Simulation summary

r2SCAN+U run on CaMnB2O5 (P21/c) finished: net magnetization = 0.00 μB per atom
r2SCAN run on Mn3Al (Fm-3m) finished: N(EF) = 0.70 per eV per atom